DFT results

* monoclinic Ni$_{3}$Bi$_{4}$ (C2/m): r²SCAN shear modulus μ 34.6 GPa, Young's modulus E 89.9 GPa, Poisson's ratio ν 0.30, crystallographic density D$_{x}$ 11.1 g/cc, incompressibility K 74.8 GPa, universal anisotropy index (5G_V/G$_{R}$ + K$_{V}$/K$_{R}$ − 6) 0.24
* monoclinic KCu$_{3}$P$_{3}$O$_{8}$F$_{6}$ (C2/c): r²SCAN shear modulus μ 15.3 GPa, Young's modulus E 39.9 GPa, Poisson's ratio ν 0.30, crystallographic density D$_{x}$ 3.41 g/cc, incompressibility K 30.6 GPa, universal anisotropy index (5G_V/G$_{R}$ + K$_{V}$/K$_{R}$ − 6) 0.71
* PbC4NH5S2 (P-1): r²SCAN shear modulus μ 9.6 GPa, Young's modulus E 23.6 GPa, Poisson's ratio ν 0.23, crystallographic density D$_{x}$ 3.29 g/cc, incompressibility K 10.4 GPa, universal anisotropy index (5G_V/G$_{R}$ + K$_{V}$/K$_{R}$ − 6) 5.6
* orthorhombic ErPdGa (Pnma): r²SCAN shear modulus μ 28.1 GPa, Young's modulus E 77.5 GPa, Poisson's ratio ν 0.38, crystallographic density D$_{x}$ 10 g/cc, incompressibility K 107 GPa, universal anisotropy index (5G_V/G$_{R}$ + K$_{V}$/K$_{R}$ − 6) 1.3
* Rh3PdAl4 (P4/mmm): r²SCAN shear modulus μ 92.4 GPa, Young's modulus E 240 GPa, Poisson's ratio ν 0.30, crystallographic density D$_{x}$ 8.05 g/cc, incompressibility K 201 GPa, universal anisotropy index (5G_V/G$_{R}$ + K$_{V}$/K$_{R}$ − 6) 0.50
* tetragonal Ti$_{3}$WCu$_{2}$ (P4/mmm): r²SCAN shear modulus μ 51.2 GPa, Young's modulus E 138 GPa, Poisson's ratio ν 0.35, crystallographic density D$_{x}$ 8.40 g/cc, incompressibility K 147 GPa, universal anisotropy index (5G_V/G$_{R}$ + K$_{V}$/K$_{R}$ − 6) 0.39
* CaB2N2H10 (C2): r²SCAN+rVV10 shear modulus μ 9.2 GPa, Young's modulus E 24.2 GPa, Poisson's ratio ν 0.31, crystallographic density D$_{x}$ 1.38 g/cc, incompressibility K 21.4 GPa, universal anisotropy index (5G_V/G$_{R}$ + K$_{V}$/K$_{R}$ − 6) 2.8
* CaLa3P4 (Pm-3m): r²SCAN+rVV10 shear modulus μ 33.4 GPa, Young's modulus E 86.5 GPa, Poisson's ratio ν 0.30, crystallographic density D$_{x}$ 4.46 g/cc, incompressibility K 71.0 GPa, universal anisotropy index (5G_V/G$_{R}$ + K$_{V}$/K$_{R}$ − 6) 0.97
* monoclinic Cs$_{3}$SbS$_{4}$·H$_{2}$O (P2$_{1}$/c): r²SCAN+rVV10 shear modulus μ 8.3 GPa, Young's modulus E 21.5 GPa, Poisson's ratio ν 0.29, crystallographic density D$_{x}$ 3.60 g/cc, incompressibility K 16.7 GPa, universal anisotropy index (5G_V/G$_{R}$ + K$_{V}$/K$_{R}$ − 6) 0.43
* Cu6NiGeS8 (F-43m): r²SCAN shear modulus μ 27.2 GPa, Young's modulus E 74.0 GPa, Poisson's ratio ν 0.36, crystallographic density D$_{x}$ 4.57 g/cc, incompressibility K 86.5 GPa, universal anisotropy index (5G_V/G$_{R}$ + K$_{V}$/K$_{R}$ − 6) 0.77
* ZrMnAl (Imma): r²SCAN shear modulus μ 84.7 GPa, Young's modulus E 194 GPa, Poisson's ratio ν 0.14, crystallographic density D$_{x}$ 5.51 g/cc, incompressibility K 90.0 GPa, universal anisotropy index (5G_V/G$_{R}$ + K$_{V}$/K$_{R}$ − 6) 0.03
* triclinic BaRh$_{2}$F$_{12}$ (P$\bar{1}$): r²SCAN+rVV10 shear modulus μ 16.7 GPa, Young's modulus E 42.1 GPa, Poisson's ratio ν 0.26, crystallographic density D$_{x}$ 4.74 g/cc, incompressibility K 28.6 GPa, universal anisotropy index (5G_V/G$_{R}$ + K$_{V}$/K$_{R}$ − 6) 0.70
* monoclinic Cu$_{2}$PuO$_{2}$(PO$_{4}$)$_{2}$ (C2/m): r²SCAN shear modulus μ 34.2 GPa, Young's modulus E 89.5 GPa, Poisson's ratio ν 0.31, crystallographic density D$_{x}$ 5.02 g/cc, incompressibility K 62.5 GPa, universal anisotropy index (5G_V/G$_{R}$ + K$_{V}$/K$_{R}$ − 6) 3.3
* LuRhSn (P-62m): r²SCAN shear modulus μ 48.4 GPa, Young's modulus E 128 GPa, Poisson's ratio ν 0.33, crystallographic density D$_{x}$ 11 g/cc, incompressibility K 121 GPa, universal anisotropy index (5G_V/G$_{R}$ + K$_{V}$/K$_{R}$ − 6) 0.70
* cubic MgZrRh$_{2}$ (Fm$\bar{3}$m): r²SCAN shear modulus μ 70.7 GPa, Young's modulus E 185 GPa, Poisson's ratio ν 0.31, crystallographic density D$_{x}$ 8.27 g/cc, incompressibility K 163 GPa, universal anisotropy index (5G_V/G$_{R}$ + K$_{V}$/K$_{R}$ − 6) 0.01
* orthorhombic NaMg$_{2}$TcN$_{4}$ (Pmn2$_{1}$): r²SCAN shear modulus μ 45.1 GPa, Young's modulus E 118 GPa, Poisson's ratio ν 0.30, crystallographic density D$_{x}$ 3.46 g/cc, incompressibility K 97.3 GPa, universal anisotropy index (5G_V/G$_{R}$ + K$_{V}$/K$_{R}$ − 6) 0.37
* La2AgZn4Ga3 (P-4m2): r²SCAN shear modulus μ 43.1 GPa, Young's modulus E 110 GPa, Poisson's ratio ν 0.27, crystallographic density D$_{x}$ 7.17 g/cc, incompressibility K 79.9 GPa, universal anisotropy index (5G_V/G$_{R}$ + K$_{V}$/K$_{R}$ − 6) 0.41
* orthorhombic NbO(AsO$_{4}$) (Pna2$_{1}$): r²SCAN shear modulus μ 40.3 GPa, Young's modulus E 97.5 GPa, Poisson's ratio ν 0.21, crystallographic density D$_{x}$ 3.83 g/cc, incompressibility K 53.4 GPa, universal anisotropy index (5G_V/G$_{R}$ + K$_{V}$/K$_{R}$ − 6) 1.1
* Cr2As (P4/nmm): r²SCAN shear modulus μ 47.0 GPa, Young's modulus E 119 GPa, Poisson's ratio ν 0.26, crystallographic density D$_{x}$ 6.36 g/cc, incompressibility K 82.4 GPa, universal anisotropy index (5G_V/G$_{R}$ + K$_{V}$/K$_{R}$ − 6) 0.11 [experimental value: density 7.04 g/cm³]
* 3R-NbSe2 (R3m): r²SCAN+rVV10 shear modulus μ 25.8 GPa, Young's modulus E 64.9 GPa, Poisson's ratio ν 0.26, crystallographic density D$_{x}$ 6.17 g/cc, incompressibility K 35.3 GPa, universal anisotropy index (5G_V/G$_{R}$ + K$_{V}$/K$_{R}$ − 6) 3.8 [experimental value: NbSe2 (4H): density 6.46 g/cm³; NbSe2 (P63/mmc): bulk modulus 41 GPa]
* C13H20O2 (Cc): r²SCAN+rVV10 shear modulus μ 6.2 GPa, Young's modulus E 15.7 GPa, Poisson's ratio ν 0.26, crystallographic density D$_{x}$ 1.21 g/cc, incompressibility K 10.6 GPa, universal anisotropy index (5G_V/G$_{R}$ + K$_{V}$/K$_{R}$ − 6) 1.3
* triclinic C$_{11}$H$_{7}$ClN$_{4}$O (P$\bar{1}$): r²SCAN+rVV10 shear modulus μ 5.1 GPa, Young's modulus E 13.6 GPa, Poisson's ratio ν 0.35, crystallographic density D$_{x}$ 1.63 g/cc, incompressibility K 13.4 GPa, universal anisotropy index (5G_V/G$_{R}$ + K$_{V}$/K$_{R}$ − 6) 7.9
* Pt6CuSn (P4/mmm): r²SCAN shear modulus μ 59.4 GPa, Young's modulus E 164 GPa, Poisson's ratio ν 0.38, crystallographic density D$_{x}$ 18.3 g/cc, incompressibility K 232 GPa, universal anisotropy index (5G_V/G$_{R}$ + K$_{V}$/K$_{R}$ − 6) 0.46
* witherite (BaCO3) (Pnma): r²SCAN shear modulus μ 23.4 GPa, Young's modulus E 61.3 GPa, Poisson's ratio ν 0.31, crystallographic density D$_{x}$ 4.29 g/cc, incompressibility K 49.8 GPa, universal anisotropy index (5G_V/G$_{R}$ + K$_{V}$/K$_{R}$ − 6) 0.67 [experimental value: density 4.31 g/cm³ (witherite), bulk modulus 50 GPa (witherite, diamond-anvil direct volume measurement)]
* orthorhombic Cu$_{2}$Si (Cmmm): r²SCAN shear modulus μ 47.1 GPa, Young's modulus E 128 GPa, Poisson's ratio ν 0.36, crystallographic density D$_{x}$ 7.21 g/cc, incompressibility K 155 GPa, universal anisotropy index (5G_V/G$_{R}$ + K$_{V}$/K$_{R}$ − 6) 0.55
* monoclinic Gd$_{3}$(BO$_{3}$)$_{2}$F$_{3}$ (C2/c): r²SCAN shear modulus μ 56.3 GPa, Young's modulus E 149 GPa, Poisson's ratio ν 0.32, crystallographic density D$_{x}$ 6.63 g/cc, incompressibility K 134 GPa, universal anisotropy index (5G_V/G$_{R}$ + K$_{V}$/K$_{R}$ − 6) 0.17 [experimental value: density 6.628 g/cm³ (single crystal, 293 K, X-ray density, single-crystal X-ray diffraction)]
* T2-phase Ta$_{5}$GeB$_{2}$: r²SCAN shear modulus μ 167 GPa, Young's modulus E 410 GPa, Poisson's ratio ν 0.23, crystallographic density D$_{x}$ 14.6 g/cc, incompressibility K 249 GPa, universal anisotropy index (5G_V/G$_{R}$ + K$_{V}$/K$_{R}$ − 6) 0.05
* hexagonal WGaAl$_{4}$ (P6$_{3}$22): r²SCAN shear modulus μ 107 GPa, Young's modulus E 255 GPa, Poisson's ratio ν 0.19, crystallographic density D$_{x}$ 6.62 g/cc, incompressibility K 138 GPa, universal anisotropy index (5G_V/G$_{R}$ + K$_{V}$/K$_{R}$ − 6) 0.04
* tetragonal CoRhPt (I4mm): r²SCAN shear modulus μ 111 GPa, Young's modulus E 288 GPa, Poisson's ratio ν 0.30, crystallographic density D$_{x}$ 14.6 g/cc, incompressibility K 238 GPa, universal anisotropy index (5G_V/G$_{R}$ + K$_{V}$/K$_{R}$ − 6) 0.56
* ErNi2B2 (C2/c): r²SCAN shear modulus μ 74.4 GPa, Young's modulus E 196 GPa, Poisson's ratio ν 0.32, crystallographic density D$_{x}$ 8.65 g/cc, incompressibility K 175 GPa, universal anisotropy index (5G_V/G$_{R}$ + K$_{V}$/K$_{R}$ − 6) 0.92
* Ti4SnGeC2 (P-6m2): r²SCAN shear modulus μ 108 GPa, Young's modulus E 264 GPa, Poisson's ratio ν 0.22, crystallographic density D$_{x}$ 6.00 g/cc, incompressibility K 156 GPa, universal anisotropy index (5G_V/G$_{R}$ + K$_{V}$/K$_{R}$ − 6) 0.01
* cubic Nb$_{3}$V$_{3}$N (Fd$\bar{3}$m): r²SCAN shear modulus μ 93.7 GPa, Young's modulus E 246 GPa, Poisson's ratio ν 0.31, crystallographic density D$_{x}$ 7.51 g/cc, incompressibility K 221 GPa, universal anisotropy index (5G_V/G$_{R}$ + K$_{V}$/K$_{R}$ − 6) 0.01